First-principles data

formula  symmetry  case  theory  result
Rh₃Ag  No. 65  constrained to the Pd₃Ag lattice  r²SCAN+D3(BJ)  density of electronic states g(E) within roughly 0.2 eV on either side of the Fermi level 1.718 states/eV per atom; mean magnitude of the group velocity on the Fermi surface 3.065 10⁵ m/s
Sc₃Ni₂Zn  No. 123  +2.4% (100) biaxial strain, out-of-plane dimension fixed  r²SCAN-L  density of electronic states g(E) within roughly 0.2 eV on either side of the Fermi level 0.712 states/eV per atom; elastic strain energy 11.16 meV per atom; mean biaxial stress (tension positive) 4.802 GPa
Hf2GaN  R3m  at 5 GPa  r2SCAN  density of electronic states g(E) within roughly 0.2 eV on either side of the Fermi level 0.315 states/eV per atom; mean magnitude of the group velocity on the Fermi surface 5.645 10⁵ m/s; direction-averaged ω_p 4.454 eV; in-plane Drude plasma frequency 4.893 eV; c-axis Drude plasma frequency 3.408 eV; ρ × λ (directional average) 15.57 10⁻¹⁶ Ω m²
TiGe₂  No. 139  constrained to the WGe₂ lattice  SOGGA11  density of electronic states g(E) within roughly 0.2 eV on either side of the Fermi level 0.923 states/eV per atom; mean magnitude of the group velocity on the Fermi surface 4.173 10⁵ m/s
LaIrAl₆  No. 123  -  PBEsol  density of electronic states g(E) within roughly 0.2 eV on either side of the Fermi level 0.356 states/eV per atom; Voigt–Reuss–Hill shear modulus 54.23 GPa; Hill-averaged Young's modulus 137.1 GPa; elastic constant C11 176.6 GPa; elastic constant C12 50.95 GPa; elastic constant C13 63.94 GPa
NbW₃CN₃  No. 156  -  WC  density of electronic states g(E) within roughly 0.2 eV on either side of the Fermi level 0.388 states/eV per atom
CsCl-type RuAl  -  uniaxial [001] strain of -2.4%  HSE06  density of electronic states g(E) within roughly 0.2 eV on either side of the Fermi level 0.600 states/eV per atom; mean magnitude of the group velocity on the Fermi surface 6.962 10⁵ m/s
Ni₂CuAl  No. 225  -  LDA  density of electronic states g(E) within roughly 0.2 eV on either side of the Fermi level 0.568 states/eV per atom; mean magnitude of the group velocity on the Fermi surface 4.849 10⁵ m/s